{"compound": "near-interface N dangling bond back-bonded to two Si and one Ga for Si3N4 on polar GaN faces", "system": "1.4 Å into the amorphous Si3N4 from interface 1, the Ga face, (0001), of GaN against Si3N4, total charge +1, reaction: N-H + H on an anion → bare N + H2", "method": "r²SCAN + harmonic transition-state theory", "remark": "one path at one site in one model; only H's modes are counted; no tunnelling; not checked against measurements", "H/D KIE for the forward step at 125 °C": 7.6, "H/D KIE for the forward step at 400 °C": 3.1, "KIE (kH/kD) of the reverse reaction at 125 °C": 1.9, "KIE (kH/kD) of the reverse reaction at 400 °C": 1.8}
{"compound": "O vacancy in the vicinity of the a-InGa3Zn2O8/a-Al2O3 interface", "system": "2.3 Å into the amorphous InGa3Zn2O8 from interface 2, total charge +2, reaction: H in the O vacancy + H on a nearby anion → the vacancy + H2", "method": "r²SCAN + harmonic transition-state theory", "remark": "one path at one site in one model; the H2 is bound to the site; more than one step, with one saddle converged; the reactants have a lower arrangement; only H's modes are counted, with one too many at the saddle; no tunnelling; not checked against measurements", "H/D KIE for the forward step at 125 °C": 1.8, "H/D KIE for the forward step at 400 °C": 1.3}